According to r2SCAN with independent particles and HSE06's gap, where absorption reaches 1 per μm, TaHf₂O₂N₃ (space group Cmcm) has a threshold energy hν for an absorption coefficient of 1 per micron of 3.05 eV.
At the r2SCAN level, sodium metaborate (space group P2₁/c) shows a D_calc of 2.13 g/cm³, a ΔE vs. competing phases of 43 meV per atom and a cohesive energy of 5.63 eV atom⁻¹. Measurements on NaBO2 (R-3c) find a density of 2464 kg/m³, or 2.464 g/cm³ (298 K).
At the r2SCAN with spin-orbit coupling level, K2AgBi (space group Cmcm) shows a signed inversion gap at the r2SCAN level (positive if normal, negative if inverted) of 1.24 eV.
According to r2SCAN+rVV10, NbCsO₂F₂ (space group P31m) has a D_calc of 4.63 g/cm³, a ΔE vs. competing phases of -24 meV per atom and a cohesive energy of 5.68 eV atom⁻¹.
At the HSE06+D3 level, CuSi₂I₃ (space group P3̄m1) shows a total magnetic moment per atom of 0.00 μ_B/atom.
At the r2SCAN level, rubidium lithium zirconium telluride (Rb₂Li₂ZrTe₄) (space group Ibam) shows a clamped-ion dielectric permittivity ε(∞) of 4.58, a min. optical phonon freq. of 31 cm-1, a frequency of the highest optical mode at the Γ point (LO–TO splitting included) of 331 cm-1, a greatest of the three principal refractive indices of 2.23 and a maximum principal-axis Born charge Z* for Zr of 2.93 e.
At the a learned potential, in random cells that it relaxed and DFT didn't level, intermetallic Ba₃CdIn₂ (space group P3̄m1) (pair: Cd In) shows an energy of atomic ordering from a machine-learning force field (MLFF) of -6 meV per atom.
According to r2SCAN, CuSe₂Br (space group P2₁/c) has a CBM effective mass of 1.80 mₑ.
According to r2SCAN+D3, antimony(III) bromide (space group P31c) has a highest hole effective mass in any crystal direction of 1.243 mₑ, a splitting between the top two valence bands at the VBM of 0.37 eV, a ⟨m*⟩(heavier carrier)/⟨m*⟩(lighter carrier) of 1.28 and an average effective mass of the heavier carrier of 1.24 mₑ.
At the r2SCAN+D4 with independent particles and HSE06's gap level, thorium nitride chloride (space group P4/nmm) shows a νd of 26.9.
At the r2SCAN level, intermetallic LaNi₃Rh₂ (space group Cmmm) shows a volume of 15.2 Å³/atom.
According to GW (G₀W₀@r2SCAN), Si₃P₂ (space group Imma) (start: r²SCAN) has a calculated band gap of 1.69 eV.